Calculated properties

At the HSE06 (partly with r2SCAN force constants) + T-matrix and Boltzmann transport level, a Zr substitutional on Al (Zr_Al) in alpha-Al2O3 (R-3c, #167) (neutral, 1 unpaired electron, 1e20 defects/cm³) (remark: the same calculation in r2SCAN missed its lab check; leaves out scattering by the defect's spin or reorientation) shows a mean phonon-defect scattering rate (2 THz) of 2.1 ns⁻¹, a mean phonon-defect scattering rate (3 THz) of 17 ns⁻¹, a mean phonon-defect scattering rate (4 THz) of 190 ns⁻¹, a mean phonon-defect scattering rate (6 THz) of 220 ns⁻¹, a mean phonon-defect scattering rate (8 THz) of 150 ns⁻¹ and a mean phonon-defect scattering rate (12 THz) of 160 ns⁻¹.
According to r2SCAN + T-matrix and Boltzmann transport, Y on Si's site in 3C-SiC (F-43m) (neutral, 1 unpaired electron, 1e20 defects/cm³) (remark: this method missed its lab check; leaves out scattering by the defect's spin or reorientation) has a mean phonon-defect scattering rate (2 THz) of 2.0 ns⁻¹, a mean phonon-defect scattering rate (3 THz) of 90 ns⁻¹, a mean phonon-defect scattering rate (4 THz) of 230 ns⁻¹, a mean phonon-defect scattering rate (6 THz) of 95 ns⁻¹, a mean phonon-defect scattering rate (8 THz) of 100 ns⁻¹ and a mean phonon-defect scattering rate (12 THz) of 79 ns⁻¹.